Within hybrid DFT (HSE06), a neutral Pd-on-Mg antisite in SrMgPdSi₂ in I4̄m2, tetragonal (25-atom cell, from the pure elements) (remark: doubtful: it includes the strain energy of another functional's geometry) is found to have a formation energy of -0.87 eV.
Within DFT (PBEsol), a neutral H interstitial in Mg14YSn in P-6m2 (32-atom cell, from the pure elements) is found to have a formation energy of -0.40 eV.
Within MACE-MPA-0 (machine-learned potential), a neutral Cu vacancy (4-fold site) in La3Cu4P4 in Immm (33-atom cell, from the pure elements) (remark: doubtful: it relaxed to a cell whose proportions differ from the given one's by over 8%) is found to have a formation energy of 0.26 eV.
Within PET-OMat-S (machine-learned potential), a neutral missing Fe atom (site 3 of 3) in Fe₃PtNi₄ in Pmmm, orthorhombic (32-atom cell, from the pure elements) is found to have a formation energy of 1.64 eV.
A neutral missing Cu atom in Pt₉Cu₃B₅ in P6̄2m, hexagonal (34-atom cell, from the pure elements) was studied in DFT (r2SCAN), where its formation energy equals 0.42 eV.
Within vdW-DF2, a neutral H interstitial in YSc₂Zn in P4mm, tetragonal (32-atom cell, from the pure elements) (remark: doubtful: it includes the strain energy of another functional's geometry) is found to have a formation energy of -1.16 eV.
A neutral Si-on-Sn antisite (site 4 of 4) in Si₃GeSn₂ in P3m1, trigonal (36-atom cell, from the pure elements) was studied in vdW-DF3-opt1 (remark: doubtful: it includes the strain energy of another functional's geometry), where its formation energy equals -0.19 eV.
A neutral W-on-Mo antisite (6-fold site) in ordered W₂.₅Mo₂.₅Ge₃ in P1, triclinic (32-atom cell, from the pure elements) was studied in PET-OMat-S (machine-learned potential), where its formation energy equals 0.41 eV.
Within DFT (r2SCAN), a neutral P-on-Cl antisite in La5Cu4P4O4Cl2 in I4/mmm (38-atom cell, from the pure elements) (remark: doubtful: a missing or small moment may come from starting with too little spin, or none) is found to have a formation energy of 6.00 eV.
A neutral Si vacancy in Zr2WSi2 in P4/mbm (30-atom cell, from the pure elements) was studied in DFT (r2SCAN), where its formation energy equals 3.62 eV.
A neutral missing Se atom in Ag₃VSe₄ in P4̄3m, cubic (32-atom cell, from the pure elements) was studied in OFR2 (remark: doubtful: it includes the strain energy of another functional's geometry), where its formation energy equals 2.01 eV.
A neutral Ga-on-B antisite in InGaB₂N₄ in I4̄2m, tetragonal (72-atom cell, from the pure elements) was studied in DFT (PBEsol) (remark: doubtful: the cell isn't fully relaxed), where its formation energy equals -0.20 eV.